MS-PBEl gives Cr11Si5 (space group Pm-3m) (remark: doubtful: it includes the strain energy of another functional's geometry) an E_f of -0.09 eV per atom.
SOGGA predicts that AsI4O12Rb (space group #5) (remark: doubtful) has an average electron effective mass of 1.20 m_0.
r2SCAN meta-GGA gives CuI5Na4 (space group #166) an average electron effective mass of 0.62 m_0.
r2SCAN meta-GGA predicts that FLiSrTe (space group #129) (remark: doubtful) has an average electron effective mass of 0.39 m_0.